DFT results

When the Pb(Zr) defect in monoclinic ZrO2 in No. 14 (charge +1, spin 1/2, about C1 symmetry, nucleus: Zr with 7 O at 2.08 to 2.23 Å, 2.08 Å from the atom with the most spin) is calculated with r2SCAN on HSE06 geometries, the quadrupole coupling eQVzz/h of ⁹¹Zr is -34.3 MHz and the net spin on the atom (in its Voronoi cell) is -0.018 electrons.